| compound | symmetry | functional | result | lab value |
|---|---|---|---|---|
| orthorhombic Ba₃TeO₄Br₂(104) | Amm2, no. 38 | DFT (r2SCAN) | surface energy 0.4 J m⁻² | - |
| orthorhombic Gd₂WO₆ | P2₁2₁2₁, no. 19 | hybrid DFT (HSE06) | thermal-conductivity-weighted median phonon mean free path at 300 K from HSE06 BTE calculations 45.4 nm; relative weight of the four-phonon channel in the scattering of phonons that carry heat, from HSE06-based Boltzmann transport at 300 K 4.0 % | - |
| tetragonal CuGa₅S₈ | P4̄2m, no. 111 | HISS | band gap calculated with HISS 2.76 eV; calculated excess of the smallest direct bandgap over the fundamental bandgap at the HISS level 0.14 eV | CuGa5S8 (amorphous): band gap = 2.0 eV (film, spray pyrolysis) |
| Sc4SiSe3 | I4/mmm | DFT (r2SCAN) | formation energy per atom -1.6 eV/atom | - |
| TlCu2Se2 | I4/mmm | Meep, on r²SCAN+rVV10 | extinction ratio of the wire-grid polariser at a wavelength of 365 nm 28.2 dB; WGP transmittance at 365 nm 66 % | - |
| Sr2GaGeP | P21/m | AMSET without the carriers' screening of phonons (r²SCAN's bands fitted to HSE06's, with spin-orbit coupling) | fraction of hole scattering due to polar phonons in the pure crystal at 600 K 96 %; AMSET peak σS² along the most favorable axis divided by σS² along the least favorable axis at equal p-type doping and 600 K 26.3; doping-optimised p-type AMSET power factor along the most favourable axis at 600 K 27.1 μW/(cm K²); AMSET electrical conductivity at 600 K for a hole concentration of 10¹⁹ cm⁻³ 110 S/cm; hole mobility at p = 10¹⁹ cm⁻³ and 600 K (AMSET) 68 cm²/Vs | - |
| orthorhombic BaNiGe | Pnma, no. 62 | r²SCAN with the coupling to phonons | Sommerfeld coefficient γ (r2SCAN, SOC-corrected where applicable) 8.11 mJ/(mol K²) | - |
| orthorhombic HfSnTe₄ | Cmc2₁, no. 36 | phonons at Γ and the response to a field (r²SCAN+rVV10) | total (electronic + ionic) dielectric constant passed to AMSET 16.4; effective energy of the polar optical phonons 14 meV | - |
| trigonal CaLa₄Si₃O₁₃ | P3̄, no. 147 | DFT (r2SCAN) | calculated Eg 5.2 eV | - |
| tetragonal Sr₂HfO₄ | P4₂/ncm, no. 138 | an optimally tuned hybrid (PBE-based) | tuned short-range exact-exchange mixing parameter 26.5 %; spatial spread of the Wannier orbital on which the hybrid functional is tuned 1.27 Å² | - |
| orthorhombic CaLa₂O₄ | Cmce, no. 64 | hybrid DFT (HSE06) | calculated smallest valence-to-conduction band separation at the same k-point 4.99 eV; theoretical density 5.46 g/cm^3; formation energy with respect to competing phases 171 meV/atom | - |
| rhombohedral Mg₂InSbO₆ | R3, no. 146 | hybrid DFT (HSE06) | calculated smallest valence-to-conduction band separation at the same k-point 4.27 eV; calculated Eg (with SOC) 4.15 eV; theoretical density 5.67 g/cm^3; formation energy with respect to competing phases -3 meV/atom | Mg2InSbO6 (rhombohedral Mg3TeO6 type, R-3): density = 5.43 g/cm³ (X-ray density) |
| rhombohedral Mg₃Mn₂Co₇ | R3̄m, no. 166 | DFT (r2SCAN) | theoretical density 6.04 g/cm^3; formation energy with respect to competing phases 127 meV/atom; atomization energy per atom 3.67 eV/atom; density of states at the Fermi energy 0.59 per eV per atom | - |
| rhombohedral Sc₂SiTe | R3̄m, no. 166 | r²SCAN, with independent particles | Im(ñ) of the film at 193 nm 1.82; film RI at 193 nm 1.61 | - |
| Hf2Se | P63/mmc | r²SCAN+rVV10 | theoretical density 11.68 g/cm^3; formation energy with respect to competing phases -40 meV/atom; atomization energy per atom 6.31 eV/atom; density of states at the Fermi energy 0.35 per eV per atom | - |
| orthorhombic Hf₂CdN | Cmcm, no. 63 | DFT (r2SCAN) | magnetic moment 0.0 Bohr magnetons per atom | - |